Calculated properties

Task: estimate the r2SCAN meta-GGA result for CaPt2In7 (I4/mmm).
Answer: calculated band gap with SOC 0.00 eV

Task: estimate the HSE06 hybrid DFT result for K8H3Br4Cl (R-3m, no. 166).
Answer: calculated band gap with SOC 4.88 eV

Task: estimate the r2SCAN meta-GGA result for HfSc2Ca3As6 (C2/m, no. 12).
Answer: calculated band gap with SOC 0.00 eV

Q: What does HSE06 hybrid DFT give for Au2BaAs2 (P21/m, no. 11)?
A: The calculated band gap with SOC is 0.00 eV.